hydrogen-terminated 4H-SiC(000-1) surface with bilayer-high steps, band of the antisymmetric deformation of SiH3 bonded to Si (2 modes per cell) at the reacting site after the step SiH2(g) + H* → SiH3* (at a surface Si atom at a step's edge; with very narrow terraces), 2.6 nm² cell; r²SCAN+rVV10 (remark: not checked against measurements; the product may have lower forms); per-cell infrared absorption intensity for light polarized normal to the surface: 10 km/mol
isolated neutral Be–Sc atom pair, lowest electronic state found, relative to the separate atoms; scalar-relativistic ωB97M-V (remark: not checked against measurements); V(r = 0.07 Å): 10725.8 eV; V(r = 0.1 Å): 6353.1 eV; V(r = 0.125 Å): 4480.0 eV; V(r = 0.15 Å): 3327.1 eV; V(r = 0.2 Å): 2012.4 eV; V(r = 0.25 Å): 1295.4 eV
Ca-substituted Pbca ZrO2 (antipolar orthorhombic), Ca/(all cations) = 3.12%, compensating O vacancy site fraction = 1.56%, clamped to the polar phase's (001) plane at +3% biaxial strain, in its own lowest orientation, one quasi-random Zr31CaO63 cell; LDA (remark: not checked against measurements); energy relative to the polar orthorhombic Pca2_1 film: -32.4 meV per formula unit
gaseous RuOBr2, name: dibromooxoruthenium; r²SCAN-D4//ωB97X-D3(BJ) (remark: not checked against measurements; a ground state's spin is unsure); VIE: 9.08 eV; adiabatic ionization energy (AIE): 9.07 eV; vertical first electron affinity: 2.50 eV; EA_ad: 2.81 eV
non-crystalline Al2O3 with 7.2 surface OH groups per square nanometer, reaction O-H* + MoO2Cl2 → O-MoO2Cl* + HCl at a full inhibitor layer of methanethiol (bound by MeSH + OH* → CH3S* + H2O; 4.5 per nm²), less one molecule per cell,, 1.11 nm² cell, gas at 10 Pa; transition-state theory on HSE06-D3(BJ)//r²SCAN+rVV10 (remark: not checked against measurements; an unconfirmed saddle; one patch of a glass that a learned potential made; the slab has a lower form; with estimated vibrations); log10[k(400 °C)/s⁻¹] for the adsorbed precursor state reacting: 1.4
Ru(0001), with a quarter layer of O in hcp hollows (2×2), surface Ru atom (bonded to O and 9 Ru, and to S of the adsorbate; 1.1 Å below the adsorbate-free surface's top heavy atom; one of 3 alike) beside reacted COS (split into CO (on Ru) and S (on Ru)), coverage 0.99 per nm²; r²SCAN+rVV10 (remark: other products may be lower); ruthenium–oxygen bond length: 2.04 Å; min. Ru-Ru bond distance: 2.59 Å; longest Ru–Ru bond length: 2.84 Å; interatomic distance of the Ru-S bond (substrate to adsorbate): 2.31 Å
a-GaZnO (Ga:Zn = 1:2), Ga atom (with a share of the trapped electrons; neighbours O at 1.88, 1.90 and 1.97 Å; nearest metal Zn at 2.39 Å; 3.44 Å from the defect) at an O vacancy holding one H (charge -1; as H on metal; the missing O was bonded to 2 Ga and 2 Zn; nearest metals Ga at 1.8 Å, Zn at 2.6 Å, Zn at 2.8 Å, Zn at 3.3 Å and Zn at 3.4 Å); LAK on r²SCAN geometries (remark: such values missed their lab check; a learned potential made the glass; metals trap two of the electrons, and in HSE06 such forms are almost never as stable as charge +1; includes a lasting rearrangement of the glass); C_Q (e²qQ/h) of ⁷¹Ga: -25.5 MHz; electric-field-gradient (EFG) asymmetry η: 0.60
hydroxyl-covered monoclinic HfO2(-111) with OH densities of 2.3 nm⁻² (terminal) and 2.3 nm⁻² (bridging), Cl atom (in Cl3Zr; bonded to Zr) of reacted ZrCl4 (split into Cl3Zr (on Hf and O) and Cl (on Hf)), coverage 0.76 per nm²; r²SCAN ΔSCF on r²SCAN+rVV10 geometries (remark: not checked against measurements; other products may be lower); chemical shift ΔEb of the chlorine 2p3/2 binding energy relative to chlorine bonded to zirconium in ZrCl4 vapour: -2.68 eV; initial-state component of the Cl 2p3/2 binding energy shift with respect to Cl bound to Zr in gaseous ZrCl4: -1.54 eV; Cl 2p3/2 BE shift due to final-state effects, referenced to Cl bound to Zr in ZrCl4 vapor: -1.14 eV
[1-10] asymmetric tilt boundary Σ9 (111)/(-1-15) in fcc-Rh; r2SCAN; largest interstitial void radius, measured to the nearest nucleus: 2.02 Å
ligand-transfer intermediate in the gas-phase reaction TiF4 + AlCl3 → TiClF3 + AlCl2F, singlet, with both the old and the new bonds; ωB97M-V//ωB97X-D3(BJ) (remark: not checked against measurements); enthalpy change from the free reactants at 298 K: -79.5 kJ mol⁻¹
rutile SnO2 [P42/mnm], Ca replacing Sn (Ca(Sn)), charge -2, no free-carrier scattering, 1e20 defects/cm³; PBEsol (partly with r²SCAN force constants) + T-matrix and Boltzmann transport (remark: the same calculation in r2SCAN missed its lab check on dopants that give free carriers; the defect's scattering is probably a little low); κ_lat perpendicular to c at 300 K: 27.4 W/mK; phonon thermal conductivity parallel to the c-axis at T = 300 K: 38.0 W/mK
transfer of one O atom from adsorbed CH3C(O)2CHC(CH3)O to the Mo(110) surface to leave adsorbed acetylacetonate, acac: acetylacetonate; r²SCAN+rVV10//rev-vdW-DF2 (remark: the same calculation in rev-vdW-DF2 missed its lab check); activation energy from the adsorbed reactant: 0.06 eV